DFT results

* SiH3SiH2(ads) on the mixed Sc–Si termination of ScSi(010) (unit cell edges c < a < b): rev-vdW-DF2 (remark: this method missed its lab check) ΔEf [SiH4(g)/H2(g) reference] -1.70 eV